{"compound": "intermetallic Y4Pd3Cu", "space_group": "Pmm2, #25", "method": "DFT (PBEsol)", "density of states within about 0.4 eV of the Fermi energy [states/eV per atom]": 0.674}